Computed values

monoclinic Hf<sub>0.5</sub>Zr<sub>0.5</sub>O<sub>2</sub> (P21/c) with La on 6.25% of its metal sites, 1.56% of its O sites vacant as charge compensation and an extra 1.56% vacant without it, stress-free, one quasi-random Hf15Zr15La2O62 cell by DFT-PBEsol (remark: not checked against measurements) → energy relative to the polar orthorhombic Pca2_1 phase -26.1 meV per formula unit
Ba/Nb co-doped orthorhombic Pbcn Hf<sub>0.5</sub>Zr<sub>0.5</sub>O<sub>2</sub> with 6.25% Ba and 12.5% Nb on the cation sites, stress-free, one quasi-random Hf13Zr13Nb4Ba2O64 cell by HSE06 on r2SCAN+rVV10 geometries (remark: not checked against measurements) → energy relative to the polar orthorhombic Pca2_1 phase -46.6 meV per formula unit
Ba/Ta co-doped tetragonal ZrO<sub>2</sub> (P42/nmc) with 6.25% Ba and 12.5% Ta on the cation sites, stress-free, one quasi-random Zr26Ta4Ba2O64 cell by DFT-r2SCAN (remark: the same calculation in r2SCAN+rVV10 missed its lab check; the tetragonal cell is distorted, and is tetragonal only on average) → energy relative to the polar orthorhombic Pca2_1 phase -17.4 meV per formula unit
ZrO<sub>2</sub>:Sc,Cl (P21/c monoclinic) with 6.25% cation-site Sc and 3.12% anion-site Cl, stress-free, one quasi-random Zr30Sc2O62Cl2 cell by DFT-r2SCAN (remark: not checked against measurements) → energy relative to the polar orthorhombic Pca2_1 phase -53.6 meV per formula unit
tetragonal P42/nmc Hf<sub>0.75</sub>Zr<sub>0.25</sub>O<sub>2</sub> with Ge substituting 3.12% of the cations, stress-free, one quasi-random Hf23Zr8GeO64 cell by r2SCAN+rVV10 (remark: this method missed its lab check) → energy relative to the polar orthorhombic Pca2_1 phase 33.5 meV per formula unit
Ba-doped m-Hf<sub>0.25</sub>Zr<sub>0.75</sub>O<sub>2</sub> (P21/c), 6.25 cat% Ba, with 3.12% compensating O vacancies, stress-free, one quasi-random Zr23Hf7Ba2O62 cell by r2SCAN+rVV10 (remark: not checked against measurements) → energy relative to the polar orthorhombic Pca2_1 phase -13.1 meV per formula unit
HfO<sub>2</sub> with the monoclinic P21/c structure and dual cation substitution by La (9.38%) and V (9.38%), stress-free, one quasi-random Hf26La3V3O64 cell by HSE06 on r2SCAN+rVV10 geometries (remark: not checked against measurements; the polar phase is strongly distorted) → energy relative to the polar orthorhombic Pca2_1 phase 0.4 meV per formula unit
Y/W co-doped tetragonal ZrO<sub>2</sub> (P42/nmc) with 12.5% Y and 6.25% W on the cation sites, stress-free, one quasi-random Zr26Y4W2O64 cell by HSE06 on r2SCAN+rVV10 geometries (remark: the same calculation in r2SCAN+rVV10 missed its lab check; the tetragonal cell is distorted, and is tetragonal only on average) → energy relative to the polar orthorhombic Pca2_1 phase -24.8 meV per formula unit
t-phase ZrO<sub>2</sub> (P42/nmc) doped with 12.5% Al on the cation sublattice and charge-balanced by 3.12% O-site vacancies, the dopants filling neighbouring cation planes successively along the polar phase's a axis, stress-free, Zr28Al4O62 cell by r2SCAN+rVV10 (remark: this method missed its lab check; the polar phase is strongly distorted) → energy relative to the polar orthorhombic Pca2_1 phase -9.1 meV per formula unit
Ge/Ti-codoped ZrO<sub>2</sub> in the antipolar Pbca phase, 3.12 cation% Ge and 3.12 cation% Ti, stress-free, one quasi-random Zr30GeTiO64 cell by DFT-r2SCAN (remark: not checked against measurements) → energy relative to the polar orthorhombic Pca2_1 phase 8.0 meV per formula unit
Sc:Hf<sub>0.25</sub>Zr<sub>0.75</sub>O<sub>2</sub> in the antipolar Pbca phase, 12.5 cation% Sc, with compensating V_O on 3.12% of O sites, stress-free, one quasi-random Zr21Hf7Sc4O62 cell by DFT-PBEsol (remark: not checked against measurements) → energy relative to the polar orthorhombic Pca2_1 phase -4.3 meV per formula unit
Sc/V-codoped ZrO<sub>2</sub> in the antipolar Pbca phase, 6.25 cation% Sc and 6.25 cation% V, stress-free, one quasi-random Zr28Sc2V2O64 cell by DFT-r2SCAN (remark: not checked against measurements) → energy relative to the polar orthorhombic Pca2_1 phase 14.6 meV per formula unit